Simulation summary

Formula & Symmetry & Method & Result \\
\hline
Cs$_3$Tl$_2$Br$_7$ & I4/mmm, #139 & r2SCAN+rVV10 & Fermi-level density of states 0.18 per eV per atom \\
MoRh$_2$Al$_8$ & Immm, #71 & DFT-r2SCAN & avg. Bader charge (Mo) -2.38 e; avg. Bader charge (Rh) -4.16 e; avg. Bader charge (Al) 1.34 e \\